{"formula": "ordered Hf0.5Zr0.5O2", "sg": "No. 7", "case": "substitutional silicon impurity at the hafnium site (Si(Hf)), polar orthorhombic phase, Hf and Zr in alternate (001) planes, charge +1, spin 1/2, about C1 symmetry, nucleus: Zr with 7 O at 2.03 to 2.27 Å, 3.73 Å from the atom with the most spin", "xc": "r²SCAN on HSE06 geometries", "remark": "the isotropic part is numerically unsure by about 3 MHz; the isotropic part lacks core polarization; in a test radical the isotropic part was over 25% off the all-electron value", "isotropic hyperfine parameter a for zirconium-91 [MHz]": 2.39}